Computed values

Calculations on a single Ru adatom on bare β-Si3N4(0001) with rev-vdW-DF2 (remark: the same calculation in r2SCAN+rVV10 missed its lab check on metal adatoms; the surface is metastable, as it has a lower form) yield an energy change on adsorbing an isolated atom on the surface (negative if bound) of -5.574 eV.
Calculations on an isolated Mo adatom on Co(0001) with 25% Pt in the top layer with RPBE (remark: the same calculation in r2SCAN+rVV10 missed its lab check on metal adatoms; functionals disagree on its spin; the added element's arrangement is assumed) yield an energy change on adsorbing an isolated atom on the surface (negative if bound) of -3.475 eV.
Calculations on a single Co adatom on Nb(110) with PBEsol (remark: the same calculation in r2SCAN+rVV10 missed its lab check on metal adatoms; functionals disagree on its spin) yield an energy change on adsorbing an isolated atom on the surface (negative if bound) of -5.096 eV.
Calculations on a single W adatom on 1.5% biaxially tensile-strained Cu(100) with RPBE (remark: the same calculation in r2SCAN+rVV10 missed its lab check on metal adatoms; functionals disagree on its spin) yield an energy change on adsorbing an isolated atom on the surface (negative if bound) of -3.015 eV.
Calculations on a single Cu adatom on Mo(110) with Sb in a quarter of its top layer with r2SCAN+rVV10 (remark: this method missed its lab check on metal adatoms; a lower site may have been missed; the added element's arrangement is assumed) yield an energy change on adsorbing an isolated atom on the surface (negative if bound) of -3.260 eV.
Calculations on an isolated Ru adatom on W(110) with 25% Cu in the top layer with RPBE (remark: the same calculation in r2SCAN+rVV10 missed its lab check on metal adatoms; the added element's arrangement is assumed) yield an energy change on adsorbing an isolated atom on the surface (negative if bound) of -6.192 eV.
Calculations on a single Mo adatom on one layer of pseudomorphic Mo on Ru(0001) with RPBE (remark: the same calculation in r2SCAN+rVV10 missed its lab check on metal adatoms; the added element's arrangement is assumed) yield an energy change on adsorbing an isolated atom on the surface (negative if bound) of -4.789 eV.
Calculations on a single Bi atom adsorbed on Ir(111) with r2SCAN+rVV10 (remark: this method missed its lab check on metal adatoms) yield an energy change on adsorbing an isolated atom on the surface (negative if bound) of -4.391 eV.